DFT results

Q: What does HSE06 under pressure (with r2SCAN+rVV10's cells and pressures) give for Cs2 I6 Si1 in Fm-3m?
A: The HSE06 band gap volume deformation potential is 3.21 eV and the HSE06 minimum direct gap deformation potential dE_g^dir/d ln V is 3.21 eV.

Q: What does HSE06 under pressure (with r2SCAN+rVV10's cells and pressures) give for Cl4 Cu2 Zn1 in I-4?
A: The HSE06 band gap volume deformation potential is -1.17 eV and the HSE06 minimum direct gap deformation potential dE_g^dir/d ln V is -1.17 eV.

Q: What does HSE06 under pressure (with r2SCAN+rVV10's cells and pressures) give for Cs2PtP2 in Cmcm?
A: The HSE06 band gap volume deformation potential is 5.03 eV and the HSE06 minimum direct gap deformation potential dE_g^dir/d ln V is 4.38 eV.